Within r²SCAN+rVV10 with HSE06 band edges, Pb2O3 (10-1) [P21/c] covered by MgO (100) [Fm-3m] is found to have a valence-band edge of MgO above that of Pb2O3 of 0.199 eV and a conduction-band edge of MgO above that of Pb2O3 of 4.90 eV.